DFT results

* Sc5HfMn4 in P4/mmm: r2SCAN+rVV10 total magnetic moment per atom 1.29 μB/atom
* n-butane (C4H10), biaxially strained by -1.2% in the (001) plane: r2SCAN+D3(BJ) (remark: doubtful: two programs disagree under rVV10) me* 2.16 m_0
* Co4InNi in P-6m2: PBEsol formation energy 0.31 eV per atom
* Pb2Se3 in R-3c: TM DOS within ~0.2 eV of EF 0.839 states/eV per atom